Compound; System; Theory; Length of the O–Co bond formed in the reaction, in the product geometry [angstrom]
(101̄4) surface of CoCl₂ with one extra CoCl₂ unit; ligand transfer Cl* + HCOOH → HCOO* + HCl, which hands HCOO to the added Co atom (originally bonded to 4 Cl), periodic surface cell, 1.49 nm² in area; r2SCAN+rVV10; 2.16